First-principles data

According to r²SCAN, a (110) slab of scandium hafnium nitride (ScHf6N) (C2/c) has a surface energy of 2.1 J/m².
At the r²SCAN level, W in dilute solid solution in titanium carbide (Ti4C3) (C2/m) shows a heat of solution of W of 0.57 eV, a heat of solution of W at saturation of 0.60 eV and a change of volume by one atom of W of -1.2 Å³.
According to HSE06, ordered Hg0.4Cd0.4Zn0.2Te (I-4m2) has a magnetic moment of 0.0 μB per atom.
According to r2SCAN+rVV10, a (10-10) slab of strontium indium phosphide (SrIn2P2) (P6_3/mmc) has a surface energy of 0.8 J/m².